BiGaxSc1−xO3 (x = 0.75)–KNbxSb1−xO3 (x = 0.5) heterointerface, strained to SrTiO3 (001)
functional: a dielectric-dependent hybrid+SOC
remark: this method failed a lab check: barrier for electrons
conduction-band edge of the second layer above that of the first layer: 0.437 eV

film of Rh2Si on gallium phosphide (100)
functional: r2SCAN with HSE06 band edges
remark: this method failed a lab check: a barrier's change between two contacts on one III–V crystal; this method failed a lab check: a barrier's change between two nitrides or other such compounds on Si or Ge
electron Schottky barrier: 1.24 eV
hole Schottky barrier: 0.999 eV